Calculated properties

compound; space group; theory; ΔEf [eV atom⁻¹]
BaRh₂Si₉; C2/c, No. 15; r2SCAN; -0.39
CaSn₄Te₅; R3̄m, No. 166; optB86b-vdW; -0.56
V(SH)S; P2₁/m, No. 11; r2SCAN; -0.83
Nb₃PN; Cmcm, No. 63; r2SCAN; -1.05
ScHf₇O₁₆; Fm3̄m, No. 225; r2SCAN; -3.61
Sc3Sb2Se; Immm; r²SCAN+rVV10; -1.37
Sr₇MgMn₄Fe₄O₂₄; R3m, No. 160; r2SCAN; -2.36
Hf₃N₂; Immm, No. 71; r2SCAN; -1.54
LiNbO3-type FeScO₃; -; r2SCAN; -2.74
Ce₂NiGa₁₂; P4/nbm, No. 125; r2SCAN; -0.45
Rb₂HgGeTe₄; I4̄2m, No. 121; r²SCAN+rVV10; -0.64
Mg3HgTe4; P-43m; r²SCAN+rVV10; -0.80
Sr3Au2; R-3; r2SCAN; -0.69
BaCaGaF7; P2/c; r2SCAN; -3.75
PtAl₇W₁₂O₄₈; P1, No. 1; r2SCAN; -2.47
HfIrGa; P6̄2m, No. 189; r2SCAN; -0.92
Fe₃Ni₈; P4/mmm, No. 123; r2SCAN; -0.13
TlCuHfS₃; Cmcm, No. 63; HSE06; -1.13
BaMg2N2; P-3m1; r2SCAN; -0.75
CaNiIr; Imma, No. 74; r2SCAN; -0.40
K₈Li₈Pb₇SiF₄₈; P312, No. 149; PBE0; -2.60
ZnIn₂GeN₄; I4̄2m, No. 121; r²SCAN+rVV10; -0.22
Fe₃Pt₇; P4/mmm, No. 123; r2SCAN; -0.31
InTe₃; P1, No. 1; r2SCAN; -0.26
Ta₃Mo₃N₄; P4mm, No. 99; r2SCAN; -0.86
Ca₄Hf₃TiO₁₂; I4mm, No. 107; r²SCAN+rVV10; -3.53
Al₄CON₂; I4̄2m, No. 121; r²SCAN+rVV10; -1.54
MoSb₂Se; P2₁/c, No. 14; r²SCAN+rVV10; -0.31
Mg₃₀CoMnO₃₂; P4/mmm, No. 123; r²SCAN+U; -2.95
TiMoN2; Pnma; r2SCAN; -1.10
alpha-MgAgSb; -; r²SCAN+rVV10; -0.26
Cd₈Zn₃OsTe₁₂; P1, No. 1; r2SCAN; -0.39